Calculated properties

[DFT-LDA] antipolar Pbca phase of Hf0.5Zr0.5O2 with 12.5% of the cations replaced by Gd, another 6.25% by Ge and 3.12% of the O atoms removed for charge compensation, stress-free, one quasi-random Hf13Zr13Gd4Ge2O62 cell (remark: not checked against measurements): energy above the polar orthorhombic phase (Pca2_1) = 5.1 meV per formula unit